[hybrid DFT (HSE06)] ZrNi2Si2 [I4/mmm], on the lattice of TaNi2Si2 (remark: without LO-TO splitting): highest Γ-point phonon frequency = 534 cm-1
[DFT (r2SCAN)] monoclinic KNaCdO2 [C2/m, No. 12]: electron band mass = 0.32 m_e
[WC] hcp Ag [P63/mmc, No. 194], shear strain of +1.5% between the [11-20] and [0001] directions: average DOS within approximately ±0.2 eV of the Fermi level = 0.284 states/eV per atom, ⟨v_F⟩ = 13.31 10⁵ m/s
[DFT-PBEsol] monoclinic Zn3Ge3P3SbAs2 [Cm, No. 8]: formation enthalpy = -0.11 eV/atom
[DFT-PBEsol] trigonal ordered In0.25Ga0.75P0.75Sb0.25 [P3m1, No. 156], at 3 GPa: cell volume per atom = 22.5 Å^3/atom
[DFT (r2SCAN)] monoclinic ScGa2Cu3O6 [C2/m, No. 12] (remark: doubtful): hole eff. mass (directional harmonic avg.) = 3.519 m_e
[r2SCAN+SOC] tetragonal ZrAg5Ga [P4/mmm, No. 123], lattice fixed to that of ZrPd5Ga: average DOS within approximately ±0.2 eV of the Fermi level = 0.840 states/eV per atom
[DFT-PBEsol] tetragonal CaPdIn5 [P4/mmm, No. 123]: intrinsic resistivity at 300 K = 13.1 μΩ cm